{"formula": "ZrRhCu2", "sg": "I4/mmm, #139", "xc": "r2SCAN+rVV10", "modulus of elasticity in shear [GPa]": 52, "Young's modulus [GPa]": 141}
{"formula": "KAgTe", "sg": "P4/nmm, #129", "xc": "HSE06", "calculated minimum direct energy gap [eV]": 1.62, "calculated SOC-corrected band gap [eV]": 1.38}
{"formula": "TbNi2Al", "sg": "P63/mmc, #194", "xc": "r2SCAN", "average volume per atom [Å3/atom]": 16.5}
{"formula": "In2SnTe", "sg": "I-42d, #122", "xc": "r2SCAN+rVV10", "average volume per atom [Å3/atom]": 36.0}
{"formula": "Mn4Ta2O9", "sg": "P-3c1, #165", "case": "ion: H, by: interstitial, directions: 3", "xc": "a learned potential (on structures that it relaxed and DFT didn't)", "ML-potential 3D percolation barrier for interstitial H migration [eV]": 0.596}
{"formula": "Y2ZrN3", "sg": "Immm", "xc": "r2SCAN", "D_calc [g/cc]": 6.33, "energy relative to competing phases [meV/atom]": 14, "cohesive energy per atom [eV per atom]": 6.68, "total DOS at the Fermi energy [per eV per atom]": 0.19}
{"formula": "Ho2SiBr2", "sg": "R-3m", "xc": "r2SCAN+D4", "modulus of elasticity in shear [GPa]": 16, "Young's modulus [GPa]": 39}
{"formula": "KInSb", "sg": "P63/mmc, #194", "case": "(0001) face", "xc": "r2SCAN+rVV10", "surface formation energy [J m⁻²]": 0.10}